{"compound": "Cd₂TeS", "space_group": "P4̄m2", "method": "r2SCAN+rVV10", "one-dimensional r.m.s. amplitude of vibration of cadmium atoms at 0 K [Å]": 0.048, "one-dimensional r.m.s. amplitude of vibration of tellurium atoms at 0 K [Å]": 0.042, "one-dimensional r.m.s. amplitude of vibration of sulfur atoms at 0 K [Å]": 0.055}
{"compound": "WGe₂", "space_group": "I4/mmm", "method": "r2SCAN", "one-dimensional r.m.s. amplitude of vibration of tungsten atoms at 0 K [Å]": 0.027, "one-dimensional r.m.s. amplitude of vibration of germanium atoms at 0 K [Å]": 0.036}
{"compound": "Pd₁₃Te₃", "space_group": "Fd3̄m", "method": "r2SCAN", "one-dimensional r.m.s. amplitude of vibration of palladium atoms at 0 K [Å]": 0.042, "one-dimensional r.m.s. amplitude of vibration of tellurium atoms at 0 K [Å]": 0.040}
{"compound": "LaFe₂SnO₆", "space_group": "P1", "method": "r2SCAN+U", "one-dimensional r.m.s. amplitude of vibration of lanthanum atoms at 0 K [Å]": 0.036, "one-dimensional r.m.s. amplitude of vibration of iron atoms at 0 K [Å]": 0.041, "one-dimensional r.m.s. amplitude of vibration of tin atoms at 0 K [Å]": 0.031, "one-dimensional r.m.s. amplitude of vibration of oxygen atoms at 0 K [Å]": 0.056}
{"compound": "Co₂(SeO₃)F₂", "space_group": "Pnma", "method": "r2SCAN+U", "one-dimensional r.m.s. amplitude of vibration of cobalt atoms at 0 K [Å]": 0.041, "one-dimensional r.m.s. amplitude of vibration of selenium atoms at 0 K [Å]": 0.037, "one-dimensional r.m.s. amplitude of vibration of oxygen atoms at 0 K [Å]": 0.058, "one-dimensional r.m.s. amplitude of vibration of fluorine atoms at 0 K [Å]": 0.062}
{"compound": "Ni₂SiO₄ olivine", "method": "r2SCAN+U", "one-dimensional r.m.s. amplitude of vibration of nickel atoms at 0 K [Å]": 0.039, "one-dimensional r.m.s. amplitude of vibration of silicon atoms at 0 K [Å]": 0.040, "one-dimensional r.m.s. amplitude of vibration of oxygen atoms at 0 K [Å]": 0.052}
{"compound": "CsSbO(OH)₄", "space_group": "P1̄", "method": "r2SCAN", "one-dimensional r.m.s. amplitude of vibration of cesium atoms at 0 K [Å]": 0.048, "one-dimensional r.m.s. amplitude of vibration of antimony atoms at 0 K [Å]": 0.038, "one-dimensional r.m.s. amplitude of vibration of oxygen atoms at 0 K [Å]": 0.068, "one-dimensional r.m.s. amplitude of vibration of hydrogen atoms at 0 K [Å]": 0.136}
{"compound": "MgGa₂Te₄", "space_group": "R3̄m", "method": "r2SCAN+rVV10", "one-dimensional r.m.s. amplitude of vibration of magnesium atoms at 0 K [Å]": 0.066, "one-dimensional r.m.s. amplitude of vibration of gallium atoms at 0 K [Å]": 0.047, "one-dimensional r.m.s. amplitude of vibration of tellurium atoms at 0 K [Å]": 0.043}
{"compound": "GeRuS", "space_group": "Pmn2₁", "method": "r2SCAN", "one-dimensional r.m.s. amplitude of vibration of germanium atoms at 0 K [Å]": 0.037, "one-dimensional r.m.s. amplitude of vibration of ruthenium atoms at 0 K [Å]": 0.030, "one-dimensional r.m.s. amplitude of vibration of sulfur atoms at 0 K [Å]": 0.042}
{"compound": "cubic BaF₂", "method": "r2SCAN", "one-dimensional r.m.s. amplitude of vibration of barium atoms at 0 K [Å]": 0.037, "one-dimensional r.m.s. amplitude of vibration of fluorine atoms at 0 K [Å]": 0.067}
{"compound": "CuScS₂", "space_group": "P3m1", "method": "r2SCAN", "one-dimensional r.m.s. amplitude of vibration of copper atoms at 0 K [Å]": 0.051, "one-dimensional r.m.s. amplitude of vibration of scandium atoms at 0 K [Å]": 0.048, "one-dimensional r.m.s. amplitude of vibration of sulfur atoms at 0 K [Å]": 0.049}
{"compound": "LiCoAs", "space_group": "P4/nmm", "method": "r2SCAN", "one-dimensional r.m.s. amplitude of vibration of lithium atoms at 0 K [Å]": 0.092, "one-dimensional r.m.s. amplitude of vibration of cobalt atoms at 0 K [Å]": 0.042, "one-dimensional r.m.s. amplitude of vibration of arsenic atoms at 0 K [Å]": 0.040}